Calculated properties

Within r²SCAN, Ru₂TaGe (I4/mmm, tetragonal) is found to have a saturation magnetic polarisation Js of 0.18 T and a P(EF) of 84 %.